With HSE06@PBE, we obtain for a (010)-oriented surface of PbCaF₄ (P2₁/m) (7.5 Å thick layer) a calculated band-gap energy of 6.11 eV. Calculations on a (110)-oriented surface of Ru₂NbTa (P4/mmm) (4.3 Å thick layer) with PBE yield a work function Φ of 4.34 eV.